Calculated properties

* antifluorite Li2Te [Fm-3m]: PET-MAD-S 1.6 (machine-learned potential) frequency of the lowest Γ-point optical mode (negative values denote imaginary frequencies) 247.7 cm⁻¹
* wurtzite carborundum, under biaxial strain of +1.5% in the (0001) plane: PET-OMat-S (machine-learned potential) frequency of the lowest Γ-point optical mode (negative values denote imaginary frequencies) 257.8 cm⁻¹